Calculated properties

We ran AM05 on a neutral native Pd interstitial in Pd3Zn2O8 (C2/m, #12) (26-atom supercell, referenced to the pure elements) (remark: doubtful: it includes the strain energy of another functional's geometry) and found that its formation energy is 2.29 eV.
When TiNbSe (P4/nmm, #129) is calculated with r2SCAN+D3(BJ), the enthalpy of formation is -0.87 eV per atom.
We ran hybrid DFT (HSE06) on a film with its surfaces parallel to the (0001) planes of NbRu3 (approximately 9 Å thick, with Co on the outermost Ru sites) (remark: doubtful) and found that its vacuum work function is 4.11 eV.
When a neutral Te-site vacancy (4-fold site) in Cs2Te3 (Immm, #71) (35-atom supercell) is calculated with DFT (r2SCAN) (remark: doubtful: the moment doesn't fit the electron count, so bands are partly filled on this k-mesh), the total magnetic moment per cell is 0.994 Bohr magnetons and the highest spin magnetic moment among all atomic sites is 0.072 Bohr magnetons.